Simulation summary

Calculations on SnPtLu in No. 216 with DFT-r2SCAN yield a volume of 23 Å³/atom.
With r2SCAN+D4, we obtain for orthorhombic Hg2AsBr in #51 a formation energy from the elements of -0.3 eV atom⁻¹.